Simulation summary

Within SevenNet-l3i5 (machine-learned potential), Ce2Co2Si3Ge3 in C2 is found to have a transverse acoustic velocity v_T in polycrystalline form of 2.422 km s⁻¹ and a Θ_D (elastic) of 315.2 K.